Simulation summary

Ru(tmm)(CO) adsorbed on Ru(0001), tmm: trimethylenemethane; r2SCAN+rVV10//rev-vdW-DF2 (remark: the same calculation in rev-vdW-DF2 missed its lab check); E_f (vs. Ru(s), CH4(g), H2O(g), H2(g)) 4.57 eV